Ca2CuSi in Amm2 (on the lattice of Ca2IrSi) was studied in r2SCAN, where its phonon-limited resistivity at 300 K equals 43.7 μΩ cm.

Within LDA, Ti₂NiAu in No. 99 is found to have a formation energy of -0.41 eV per atom.